DFT results

According to r2SCAN+rVV10, iron-doped Hf0.5Zr0.5O2, antipolar orthorhombic phase (Pbca), 18.8% of cation sites doped, 4.69% of oxygen sites vacant as compensation (stress-free, one quasi-random Hf13Zr13Fe6O61 cell) (remark: not checked against measurements) has a theoretical band gap (counting any defect levels) of 1.45 eV.
According to HSE06 on r2SCAN+rVV10 geometries, polar orthorhombic (Pca21) Hf0.5Zr0.5O2 with Ce on 18.8% of the cation sites (stress-free, one quasi-random Hf13Zr13Ce6O64 cell, lowest unconstrained path found for polarization reversal in 32 formula units) has a theoretical band gap (at the transition state) of 3.82 eV.
At the HSE06 on r2SCAN+rVV10 geometries level, W-doped polar orthorhombic (Pca2_1) Hf0.5Zr0.5O2 with W on 6.25% of the cation sites and compensating vacancies on 3.12% of the cation sites (stress-free, one quasi-random Zr15Hf14W2O64 cell) (remark: not checked against measurements) shows a theoretical band gap (counting any defect levels) of 3.90 eV.
At the HSE06 on r2SCAN+rVV10 geometries level, lanthanum-doped ZrO2, monoclinic P21/c polymorph, 6.25% cation-site substitution, 1.56% of O sites vacant as compensation (clamped to the polar phase's (001) plane at -2% biaxial strain, in its own lowest orientation, one quasi-random Zr30La2O63 cell) (remark: not checked against measurements) shows a theoretical band gap (counting any defect levels) of 5.06 eV.